DFT results

crystal & space group & method & remark & result \\
\hline
SrGeV2O8 & C2/m & TPSS & - & hole conductivity effective mass (directional harmonic mean) 1.891 m_e \\
Cl$_2$HfS$_2$ & C2/m, no. 12 & LDA & - & hole conductivity effective mass (directional harmonic mean) 2.569 m_e \\
Li$_2$Na$_2$NbTa$_3$Te$_8$ & Cm, no. 8 & PBEsol & doubtful & hole conductivity effective mass (directional harmonic mean) 0.927 m_e \\
BaAu2SnSeS3 & P1 & r2SCAN & - & hole conductivity effective mass (directional harmonic mean) 0.611 m_e; E$_{mix}$ (ref. BaAu$_2$SnS$_4$ and BaAu$_2$SnSe$_4$, both I222) 3.459 meV atom⁻¹ \\